monoclinic zirconium oxide (P21/c), vacancy–Ga complex (Va(O)–Ga(Zr)), charge 0, spin 1/2, on the O site with 3 Zr at a mean 2.09 Å, about C1 symmetry, nucleus: Zr with 7 O at 2.06 to 2.29 Å, 3.4 Å from the atom with the most spin by HSE06 (remark: hardly checked against measurements for such a metal; this charge is never the stable one; the orbital term is left out, and may be large; the isotropic part lacks core polarization) → ⁹¹Zr dipolar hyperfine term T (A∥ = a_iso + 2T) 0.40 MHz